Simulation summary

Ga2AsTe in P-3m1 / DFT-HSE06 / calculated band gap Eg 0.91 eV
Tl2PdAs4Se8 in Cm, (010) surface / r²SCAN+rVV10 / surface energy 0.35 J m-2
Mo5C2 in C2/c, #15 / DFT-r2SCAN / incompressibility 298 GPa
MgRb2I4 in Pnma, #62, spin polarization neglected / r²SCAN+rVV10 / mass density 3.72 g/cc / cohesive energy Ec 2.80 eV/atom
Hf2ScN3 in I4/mmm, #139, (001) face / DFT-r2SCAN / work function 1.91 eV
Ag3DyCs2Te4 in Pnma, #62 / r²SCAN+rVV10 / incompressibility 31 GPa
HgLi2GeTe4 in I-42m, #121 / HSE06+D3 / net spin moment 0.00 μB per atom
BeMnB3 in P2/m, #10 / DFT-r2SCAN / volume 7.6 Å3/atom
Ga4NaK3O8 in P21, #4 / DFT-r2SCAN / phononic thermal conductivity κph parallel to the crystallographic a axis at 300 K from the BTE at the r2SCAN level 2.09 W m⁻¹ K⁻¹ / phonon thermal conductivity along b at 300 K from r²SCAN Boltzmann transport calculations 1.84 W m⁻¹ K⁻¹ / lattice thermal conductivity κL in the c direction at 300 K from the phonon BTE with the r2SCAN functional 1.43 W m⁻¹ K⁻¹ / phonon mean free path at 50% cumulative lattice thermal conductivity at 300 K (BTE, r2SCAN) 20.9 nm / directionally averaged lattice thermal conductivity κl at 300 K for a monoisotopic composition (Peierls–Boltzmann equation, r2SCAN) 1.79 W m⁻¹ K⁻¹ / four-phonon contribution to the total scattering rate of heat-carrying phonons at 300 K (BTE, r2SCAN) 14.2 %
In4Se5 in P-3m1 / DFT-r2SCAN / E_f -0.63 eV/atom
CuHg2GaS4 in I-4 / DFT-HSE06 / Nv*K* (electrons, HSE06) 0.9 / smallest principal electron effective mass (HSE06) 0.12 m_0 / HSE06 conduction-band effective mass in the heavy-mass direction 0.13 m_0 / minimum vertical separation between the two lowest conduction bands near the CBM (HSE06) 2.22 eV / assured n-type complexity factor calculated with the HSE06 hybrid functional 0.9 / assured electron density-of-states effective mass (HSE06) 0.12 m_0
SnGeS2 in P21/c, #14, temperature: 600, bands: hse06, carriers: electrons, doping: 19 / strained cells' stresses (r²SCAN+rVV10) / longitudinal modulus M passed to AMSET 62 GPa
Te5S in C2, temperature: 300 / Boltzmann equation in r²SCAN+rVV10 / κl,avg (300 K, phonon BTE, r2SCAN) 1.20 W m⁻¹ K⁻¹ / minimum over directions of the lattice thermal conductivity κl at 300 K from r2SCAN Boltzmann transport 0.82 W m⁻¹ K⁻¹ / lattice thermal conductivity anisotropy ratio κ_max/κ_min at 300 K (BTE, r2SCAN) 2.24 / mean fractional phonon linewidth at T = 300 K from r²SCAN Boltzmann transport calculations 2.48 % / r2SCAN BTE coherent share of κ_lat at 300 K 5.80 %
Mg12Se2S21 in P3, #143 / DFT-PBEsol / volume 19.0 Å3/atom
CuAu-ordered copper gallium selenide, temperature: 300, mass of: Ga, mass: 27.0 / Boltzmann equation in r²SCAN, with Ga's mass set to 27 / orientation-averaged phonon thermal conductivity at 300 K from the Boltzmann transport equation using r²SCAN and a modified mass for one element 9.55 W m⁻¹ K⁻¹ / phonon thermal conductivity κph in the highest-κ direction at 300 K, from the Boltzmann equation with r2SCAN and a modified mass for one element 10.61 W m⁻¹ K⁻¹ / minimum over directions of the lattice thermal conductivity κl at 300 K from r2SCAN Boltzmann transport with mass substitution on one element 7.43 W m⁻¹ K⁻¹ / ratio of κph along the most conductive direction to that along the least conductive at 300 K with one element assigned a different mass (Boltzmann transport, r²SCAN meta-GGA) 1.43 / r2SCAN BTE isotope-pure κph at T = 300 K, averaged over directions, with one element assigned a different mass 9.79 W m⁻¹ K⁻¹ / r²SCAN BTE mode-averaged phonon linewidth normalized by frequency at 300 K with mass substitution on one element 1.40 %
Sc4Nd3CaTe8 in P-3m1, #164 / DFT-r2SCAN / ratio of the second-largest to the largest principal plasma energy 1 / α_sol (flat surface) 61 % / T_vis (daylight, 10 nm thick film) 69 % / −ε1/ε2 at 633 nm 0.00 / reflectivity R(λ = 633 nm) 20 % / polarization contrast in reflectance at 633 nm 2 points
Sc2Ca10N7 in P-3m1, #164 / DFT-PBEsol / mass density 2.58 g/cc / energy relative to the most stable decomposition products 61 meV/atom / DOS(EF) 0.21 per eV per atom
Ga4Ru4Ge4Si in Cmce, #64 / DFT-r2SCAN / modulus of rigidity 75 GPa / elastic modulus 195 GPa
Mg2YBaLi3Sb4 in P3m1, #156, temperature: 300 / DFT-r2SCAN / κL along the highest-κ direction at 300 K (r2SCAN, BTE) 3.14 W m⁻¹ K⁻¹ / directionally averaged lattice thermal conductivity κl at 300 K for a monoisotopic composition (Peierls–Boltzmann equation, r2SCAN) 2.79 W m⁻¹ K⁻¹ / four-phonon contribution to the total scattering rate of heat-carrying phonons at 300 K (BTE, r2SCAN) 8.9 % / phonon mean free path at 50% cumulative lattice thermal conductivity at 300 K (BTE, r2SCAN) 30.0 nm / phononic thermal conductivity κph parallel to the crystallographic a axis at 300 K from the BTE at the r2SCAN level 3.14 W m⁻¹ K⁻¹ / phonon thermal conductivity along b at 300 K from r²SCAN Boltzmann transport calculations 3.14 W m⁻¹ K⁻¹
zirconium carbosulfide MAX phase, (0001) face / DFT-r2SCAN / work function 5.11 eV
Mo7NbK8O24 in Pm-3m, #221 / DFT-r2SCAN / net spin moment 0.00 μB per atom
CoFe3U2 in R-3m, #166 / DFT-r2SCAN / mean imaginary relative permittivity ε″ due to interband transitions in the 800–2500 nm range 61.1 / average C_abs/V of a small sphere in water (λ = 700–1350 nm) 3.1 μm² per μm³ / average C_abs/V of a small sphere in water (λ = 400–700 nm) 9.5 μm² per μm³
KP3 in P1, temperature: 300 / Boltzmann equation in r²SCAN / mean fractional phonon linewidth at T = 300 K from r²SCAN Boltzmann transport calculations 14.46 %
TaTi3Li8N8 in P-3m1, #164 / DFT-r2SCAN / incompressibility 140 GPa
Cs3Hf3Ge3SbO16 in R3m / r²SCANh / volume 21.0 Å3/atom
alpha-zirconium in P63/mmc, #194, (20-23) face / r²SCAN+D4 / surface energy 1.87 J m-2 [experiment: Zr (α (hcp), P63/mmc): mean surface energy 1.9 J/m²]
LaMgSb2 in Pbcm, (111) surface / r²SCAN+rVV10 (remark: perhaps lowered by a distortion) / surface energy 0.68 J m-2
AlLaNaSbO6 in R3, #146, temperature: 300, grain: 20 / Boltzmann equation in r²SCAN / κl,avg (300 K, phonon BTE, r2SCAN) 3.51 W m⁻¹ K⁻¹ / minimum over directions of the lattice thermal conductivity κl at 300 K from r2SCAN Boltzmann transport 3.34 W m⁻¹ K⁻¹ / lattice thermal conductivity anisotropy ratio κ_max/κ_min at 300 K (BTE, r2SCAN) 1.16 / mean fractional phonon linewidth at T = 300 K from r²SCAN Boltzmann transport calculations 3.12 % / r2SCAN BTE coherent share of κ_lat at 300 K 15.12 % / mean phonon thermal conductivity κph at 300 K and 20 nm grain size calculated with the r2SCAN functional 2.6 W m⁻¹ K⁻¹
BiRhHf in F-43m, #216 / r²SCAN+rVV10 / mass density 12.70 g/cc / energy relative to the most stable decomposition products -102 meV/atom / cohesive energy Ec 5.76 eV/atom
BiPbSe3 in R3m, #160 / r²SCAN+rVV10 / mass density 7.68 g/cc / energy relative to the most stable decomposition products 110 meV/atom / cohesive energy Ec 3.13 eV/atom / DOS(EF) 0.70 per eV per atom
Ti3Y2O9 in P212121, #19 / DD-r²SCANH with spin-orbit coupling / excess of the smallest direct bandgap over the fundamental bandgap at the DD-r2SCANH level 0.03 eV
SnGeTe2 in Cm, #8, (10-1) face / DFT-r2SCAN / surface energy 0.20 J m-2